compound  space group  system  theory  remark  change in relaxed ideal work of fracture per W atom (energy at the new surface minus that in the bulk, negative if embrittling) [eV]  relative change in relaxed cleavage energy compared with the pristine crystal [%]  relaxed work of separation W<sub>sep</sub> (both surfaces combined) [J/m²]
CoSi<sub>2</sub>  Fm-3m, No. 225  decohesion at a (111) layer of tungsten atoms substituting for cobalt, fluorite (C1) structure, 2.05 W atoms/nm², i.e. 1 per 4 primitive cells of the cleavage plane, no net charge in the cell, fracture between atomic planes separated by 1.53 Å, both surfaces terminated by Si  PBEsol on rescaled r²SCAN geometries  not checked against measurements  -0.81  -7.7  3.16